ordered Sc0.5Ga0.5N (Pmc2_1), gap: HSE06, wavelength: 589, thickness: 500
functional: r2SCAN with independent particles and HSE06's gap, where absorption reaches 1 per μm
remark: by direct transitions alone, 0.19 eV above the indirect gap
threshold energy hν for an absorption coefficient of 1 per micron: 3.84 eV